Q: What does MACE-MPA-0 (machine-learned potential) give for Al₆S₇ [P2₁/m]?
A: The ΔE_f is -0.81 eV atom⁻¹.